Calculations on Ba2CdB6O12 (space group R-3) (keeping the Ba2MgB6O12 lattice) with HSE06@PBE yield a computed E_g (direct) of 6.759 eV.

Calculations on Sc3InAlN5 (space group Cm) (+1.2% biaxial strain in the (100) plane) with DFT-PBEsol yield an effective mass of electrons of 0.46 m0.

With PET-MAD-S 1.6+D3(BJ) (machine-learned potential), we obtain for HfZrS4 (space group P-4m2) a mean atomic volume of 20.6 Å³ per atom.

With DFT-PBE, we obtain for anatase-type tin dioxide (space group I41/amd) (-3% [110] uniaxial strain, lateral dimensions fixed) a computed energy band gap of 1.83 eV. Experiment gives unstrained SnO2 (phase not stated) a band gap of 3.6 eV (macroscopic bulk).